{"compound": "rhombohedral Tl₂Mg(CO₃)₂", "space_group": "R3̄", "method": "r2SCAN+rVV10", "density [g cm⁻³]": 5.85, "energy above the convex hull of competing phases [meV/atom]": 4, "crystal binding energy relative to isolated atoms [eV/atom]": 5.25}
{"compound": "Cs4AsI", "space_group": "P21/m", "method": "r2SCAN+rVV10", "density [g cm⁻³]": 4.32, "crystal binding energy relative to isolated atoms [eV/atom]": 2.17}
{"compound": "monoclinic VWO₄", "space_group": "C2/m", "method": "r2SCAN+rVV10", "density [g cm⁻³]": 7.87, "energy above the convex hull of competing phases [meV/atom]": -12, "crystal binding energy relative to isolated atoms [eV/atom]": 6.61, "Fermi-level density of states [per eV per atom]": 0.19}
{"compound": "LiLuSn", "space_group": "F-43m", "system": "no spin", "method": "DFT-r2SCAN", "density [g cm⁻³]": 7.44, "crystal binding energy relative to isolated atoms [eV/atom]": 3.49, "Fermi-level density of states [per eV per atom]": 0.12}
{"compound": "monoclinic K₃NaFeCl₆", "space_group": "C2/m", "method": "r2SCAN+U+rVV10", "density [g cm⁻³]": 1.54, "energy above the convex hull of competing phases [meV/atom]": 125, "lab value": "K3NaFeCl6 (rinneite, R-3c): density = 2.3 g/cm³"}
{"compound": "orthorhombic perovskite FeTiO₃", "method": "r2SCAN+U", "density [g cm⁻³]": 4.96, "energy above the convex hull of competing phases [meV/atom]": 63, "lab value": "FeTiO3 (ilmenite, R-3): density = 4.8 g/cm³ (average for mineral)"}
{"compound": "monoclinic Co₉O₁₀", "space_group": "P2", "method": "r2SCAN+U", "density [g cm⁻³]": 4.88, "energy above the convex hull of competing phases [meV/atom]": 110}
{"compound": "triclinic NaNiTiCl₇", "space_group": "P1̄", "method": "DFT-PBE", "density [g cm⁻³]": 1.97, "energy above the convex hull of competing phases [meV/atom]": 81, "crystal binding energy relative to isolated atoms [eV/atom]": 3.43}
{"compound": "triclinic BiB₂O₃F₃", "space_group": "P1", "method": "DFT-r2SCAN", "density [g cm⁻³]": 5.36, "energy above the convex hull of competing phases [meV/atom]": 47, "crystal binding energy relative to isolated atoms [eV/atom]": 5.40}
{"compound": "trigonal Mg₂UN₂", "space_group": "P3̄m1", "method": "DFT-r2SCAN", "density [g cm⁻³]": 7.97, "energy above the convex hull of competing phases [meV/atom]": 340, "crystal binding energy relative to isolated atoms [eV/atom]": 4.46, "Fermi-level density of states [per eV per atom]": 0.18}
{"compound": "CaZrTeO6", "space_group": "P312", "method": "DFT-r2SCAN", "density [g cm⁻³]": 4.78, "energy above the convex hull of competing phases [meV/atom]": 43, "crystal binding energy relative to isolated atoms [eV/atom]": 5.52}
{"compound": "hR24-WB₃", "method": "DFT-r2SCAN", "density [g cm⁻³]": 9.82, "crystal binding energy relative to isolated atoms [eV/atom]": 6.95, "Fermi-level density of states [per eV per atom]": 0.09}